Simulation summary

GaPdCoTi (I4̄m2, #119), pressure: 4 GPa | GGA-PBEsol | density of states within about 0.2 eV of the Fermi energy 0.440 states/eV per atom | Fermi velocity averaged over the Fermi surface 1.976 10⁵ m/s